Within rev-vdW-DF2, N2 adsorbed on the W(110)(2×1)-O surface with O in threefold hollows at 1/2 ML (associative (non-dissociative) adsorption at 0.88 nm⁻²) is found to have a shortest N-W bond length between adsorbate and surface of 2.12 angstrom.